Calculated properties

crystal; symmetry; theory; mixing enthalpy with respect to P2/m K4HClBr2 and P2/m Rb4HClBr2 [meV atom⁻¹]
Br2 Cl1 H1 K2 Rb2; P2/m, no. 10; DFT (PBEsol); 9.360